Calculations on Ba2AgCuTe2F2 (P-4m2) (at 3 GPa) with DFT (PBEsol) yield a wavenumber of the lowest-lying optical phonon at the Brillouin zone centre (negative if imaginary) of 12.82 cm⁻¹.

Calculations on sodium magnesium tin selenide (Na2MgSnSe4) (I-4) with DFT (PBEsol) yield a wavenumber of the lowest-lying optical phonon at the Brillouin zone centre (negative if imaginary) of 49.86 cm⁻¹, an average high-frequency dielectric constant of 5.193, a mean long-wavelength refractive index of 2.279 and a n_e − n_o of 0.005.

With DFT (PBEsol), we obtain for CdHg2ZnTeS3 (Amm2) (shear strain of +4.5% between the [010] and [001] directions) a wavenumber of the lowest-lying optical phonon at the Brillouin zone centre (negative if imaginary) of 23.80 cm⁻¹.

Calculations on CaLa2Cu (R-3m) with HSE06 hybrid DFT yield a wavenumber of the lowest-lying optical phonon at the Brillouin zone centre (negative if imaginary) of 37.59 cm⁻¹.

With PET-OMat-S (machine-learned potential), we obtain for intermetallic Zr8LiPdAg2 (I4/mmm) (shear strain of +1.5% between the [100] and [001] directions) a wavenumber of the lowest-lying optical phonon at the Brillouin zone centre (negative if imaginary) of 68.62 cm⁻¹.

Calculations on Ag2ZnSnS4 (Pc) (-0.75% biaxial strain in the (001) plane) with HSE06 hybrid DFT yield a wavenumber of the lowest-lying optical phonon at the Brillouin zone centre (negative if imaginary) of 35.51 cm⁻¹.

Calculations on ordered Ge0.5Si0.5C (P-4m2) (at 2 GPa) with DFT (PBEsol) yield a wavenumber of the lowest-lying optical phonon at the Brillouin zone centre (negative if imaginary) of 282.8 cm⁻¹, an average high-frequency dielectric constant of 7.536, an orientation-averaged phonon thermal conductivity at room temperature of 230.6 W/(m·K), a phonon thermal conductivity perpendicular to the c-axis at room temperature of 250.7 W/(m·K), a c-axis lattice thermal conductivity at room temperature of 190.4 W/(m·K) and a lattice thermal conductivity (κ_xx + κ_yy + κ_zz)/3 at room temperature with one isotope per element of 361.2 W/(m·K).

Calculations on CdZn4S3Te2 (R3m) (ε_biax = +1.5% in the (11-20) plane) with Stillinger-Weber (force field) yield a wavenumber of the lowest-lying optical phonon at the Brillouin zone centre (negative if imaginary) of 37.41 cm⁻¹.

Calculations on Ba3Sn2O7 (Cmmm) (-1% biaxial strain in the (001) plane) with r2SCAN meta-GGA yield a wavenumber of the lowest-lying optical phonon at the Brillouin zone centre (negative if imaginary) of 22.05 cm⁻¹, an average high-frequency dielectric constant of 4.121 and a mean long-wavelength refractive index of 2.030.

With r2SCAN meta-GGA, we obtain for Ba2NF (R-3m) a wavenumber of the lowest-lying optical phonon at the Brillouin zone centre (negative if imaginary) of 53.94 cm⁻¹.

With PET-OMAD-S+D3(BJ) (machine-learned potential), we obtain for CdZn4SeTe4 (R3m) a wavenumber of the lowest-lying optical phonon at the Brillouin zone centre (negative if imaginary) of 24.55 cm⁻¹, an orientation-averaged phonon thermal conductivity at room temperature of 3.369 W/(m·K), a phonon thermal conductivity perpendicular to the c-axis at room temperature of 3.892 W/(m·K), a c-axis lattice thermal conductivity at room temperature of 2.322 W/(m·K) and a lattice thermal conductivity (κ_xx + κ_yy + κ_zz)/3 at room temperature with one isotope per element of 3.436 W/(m·K).

Calculations on Al3P2As (I-4m2) with DFT-LDA yield a wavenumber of the lowest-lying optical phonon at the Brillouin zone centre (negative if imaginary) of 103.5 cm⁻¹.